DFT results

With ωB97M-V/SMD//B3LYP-D4, we obtain for neutral aqueous hydrolysis of Si(NH₂)₃–N(CH₃)SiH₃ (a cluster mimicking SiCN) at the Si–N bond (3 further explicit waters, in pure water, associative path) (remark: this method missed its lab check) an electronic energy of the second intermediate relative to the separated reactants (adduct) of -62.5 kJ/mol and an electronic energy of the third transition state relative to the separated reactants (Si-O forms) of -5.0 kJ/mol.